Calculated properties

r2SCAN+rVV10 predicts that the band of the umbrella of CH3 bonded to Si (3 modes per cell) at the reacting site before the step O-SiMe3* + AlMe3 → O-AlMe2* + SiMe4 (earlier: SiMe3(NMe2) binds at O-H and loses NMe2 as HNMe2) on (101)-oriented alpha-cristobalite SiO2 with 4.9 Q3 Si-OH surface sites per nm² (supercell cross-section 1.6 nm²) (remark: not checked against measurements) has an IR band intensity per simulation cell (electric field along the surface normal) of 19 km/mol.